First-principles data

Formula & Case & Theory & Remark & Average adatom–adatom binding energy per atom of the cluster, isolated-adatom reference (positive = attractive) [eV] & Detachment energy of one atom to an isolated adatom [eV] \\
\hline
6-atom Rh cluster on θ-TaN(0001) with a full layer of NH in the sites of the next N & most favorable adsorption geometry found, cluster unreacted with the surface & r2SCAN+rVV10 & this method missed its lab check; a lower flat form between the capping groups may have been missed; the intact adatom is only metastable; rests on an intact structure that is metastable against reacting with the surface; the program warned about an electronic state; the slab's magnetism may be an artefact; a cluster changed between flat and heaped in this method; an idealized termination; the flat form isn't level & 1.55 & 2.21 \\